Simulation summary

- BaSO4 [Fm-3m, no. 225]: HSE06 energy of formation -2.06 eV per atom [measured: BaSO4 (Pnma): formation enthalpy = -1473.2 kJ/mol (298 K)]
- InHg2AgTe4 [I-4, no. 82]: HSEsol computed least direct gap 0.42 eV, density 7.05 g/cm³, energy above competing phases 2 meV/atom
- Ba7NaN2 [P-6m2, no. 187]: r²SCAN+rVV10 largest atomic moment 0.47 μB, magnetisation 0.00 T, size of the spin polarisation at Fermi level 0.0 %, lead of parallel spins over the best other order -152 meV per magnetic atom
- NbSe2Cl2 [C2/m]: vdW-DF-cx exfoliation energy 16.4 meV/Å²
- Na3Ag4Te4 [P4mm]: r²SCAN+rVV10 bulk modulus 30 GPa, shear modulus 8 GPa, Young's modulus 23 GPa
- senarmontite (Sb2O3): G₀W₀@r²SCAN, before the exciton computed band gap by G0W0, before the exciton 5.06 eV
- HgLiCsSe2 [I-4m2, no. 119]: HSE06 computed least direct gap 1.77 eV
- BeMn3Ta3Si2 [P-62m, no. 189]: r2SCAN volume 13.9 Å³ per atom
- ZnNaP [P4/nmm, no. 129]: LAK volume 18.8 Å³ per atom
- Fe2Pb2O5 [P4mm, no. 99]: r²SCAN+U energy of formation -1.43 eV per atom
- δ-AlK3F6: HSE06 volume 16.0 Å³ per atom
- YbKSi2O6 [C2/c, no. 15]: r2SCAN net moment 0.00 μB per atom